Compound; Space group; Method; Shortest Sc–Co bond length [Å]; Shortest Co–Al bond length [Å]; Shortest Sc–Al bond length [Å]
orthorhombic Sc5Co2Al4; Pbam, orthorhombic; r²SCAN; 2.54; 2.61; 2.90